Calculated properties

Formula, System, Method, QTAIM charge of the reacting W atom at the transition state [e], QTAIM charge of the reacting O atom at the transition state [e], QTAIM charge of the reacting C atom at the transition state [e], QTAIM charge of the reacting H atom at the transition state [e]
W(110) with a (2×1) overlayer of 0.5 ML O in threefold hollow sites, "reaction aniline → C6H6N* + H* (by C-H scission, with the H going to the surface's O), A = 1.13 nm² per cell", r2SCAN+rVV10, 0.36, -1.19, -0.39, 0.49